Calculated properties

Task: estimate the PET-OMat-S (machine-learned potential) result for monoclinic BeCdSSe (Cm).
Answer: K_0 61 GPa

Q: What does DFT-LDA give for tetragonal Ge2CO2 (I-4m2)?
A: The K_0 is 88 GPa.

Task: estimate the PET-OMat-S (machine-learned potential) result for SnGe5N8 (Pm).
Answer: K_0 145 GPa

Q: What does SevenNet-l3i5 (machine-learned potential) give for hexagonal Hg2SSe (P6_3mc)?
A: The K_0 is 46 GPa.

Q: What does PET-OMAD-S (machine-learned potential) give for monoclinic Sn2Hf2S7Te (Cm)?
A: The K_0 is 38 GPa.

Task: estimate the DFT-LDA result for wurtzite CdO (P63mc).
Answer: K_0 110 GPa
In experiments on CdO (halite, Fm-3m), the bulk modulus is 148 GPa (static compression).

Q: What does DFT (PBE) give for HgTe (F-43m)?
A: The K_0 is 34 GPa.
Experiment gives it a bulk modulus of 43 GPa (zincblende).

Q: What does r2SCAN+rVV10 give for B1 PbS (initially in the B1 phase)?
A: The K_0 is 61 GPa.
When PbS (Fm-3m) is measured, the bulk modulus is 62.2 GPa (300 K).